samarium-doped HfO₂ in the polar Pca2_1 phase, Sm on 18.8% of cation sites with compensating V_O on 4.69% of O sites, zero pressure, one Hf₂₆Sm₆O₆₁ SQS
functional: r²SCAN+rVV10
remark: the polar phase is strongly distorted
mean Bader charge of Sm: 2.21 e
mean Bader charge of Hf: 2.72 e
mean Bader charge of O: -1.38 e

polar orthorhombic (Pca21) Hf0.5Zr0.5O2 with Sm on 18.8% of the cation sites and compensating vacancies on 4.69% of the O sites, stress-free, one quasi-random Hf13Zr13Sm6O61 cell
functional: r²SCAN+rVV10
remark: the polar phase is strongly distorted; a more distorted form of the stress-free polar phase is lower
mean Bader charge of Sm: 2.20 e
mean Bader charge of Hf: 2.72 e
mean Bader charge of Zr: 2.67 e
mean Bader charge of O: -1.36 e